{"formula": "half-Heusler ZrCoSb", "sg": "F-43m", "case": "(110) surface, 10.8 Å film", "xc": "GGA-PBEsol", "work function [eV]": 4.02}
{"formula": "PtPdSe4", "sg": "P21/c", "xc": "GGA-PBEsol", "volume [Å³/atom]": 21.8}
{"formula": "alpha-Ga2O3", "sg": "R-3c", "case": "(0001) surface, 4.5 Å film", "xc": "HSE06@PBE", "computed band gap [eV]": 3.89, "measured": "bulk Ga2O3 (α, corundum, R-3c): band gap = 5.1 eV"}
{"formula": "monoclinic ordered PtS0.5Se1.5", "sg": "Pm", "xc": "PBE+D3(BJ)", "density of states within about 0.4 eV of the Fermi level [states/eV per atom]": 0.230}
{"formula": "NaCl-type CaS", "case": "(001) slab, 8.5 Å film", "xc": "r²SCAN", "ionization energy [eV]": 5.03}
{"formula": "In2GaAl2As5", "sg": "Cm", "case": "(010) surface, 4.1 Å film", "xc": "GGA-PBEsol", "surface energy [J/m2]": 0.55}
{"formula": "VNbSe4", "sg": "P-6m2", "xc": "GGA-PBE", "density of states within about 0.4 eV of the Fermi level [states/eV per atom]": 0.574, "spin polarisation near the Fermi level [%]": -13.45, "largest spin moment on one atom [μB]": 1.133}
{"formula": "ZrSnTe", "sg": "P4/nmm", "case": "Pb substituting for Zr, 1 in 8", "xc": "GGA-PBE", "substitution energy [eV]": 2.21}
{"formula": "Na2HCl", "case": "slab model of the (11-20) surface, about 7 Å thick ({110} on the underlying cubic axes), with I for the outermost Cl", "xc": "LDA", "electron affinity [eV]": 2.31}
{"formula": "orthorhombic Al3As2Sb", "sg": "Imm2", "xc": "GGA-PBE", "formation energy [eV/atom]": -0.36}
{"formula": "InAuNiSn", "sg": "P3m1", "case": "(11-20) surface, 6.3 Å film", "xc": "GGA-PBE", "work function [eV]": 4.39}
{"formula": "MgZnSi2O6", "sg": "I222", "xc": "PBE+D3(BJ)", "remark": "doubtful: it includes the strain energy of another functional's geometry", "formation energy [eV/atom]": -2.39}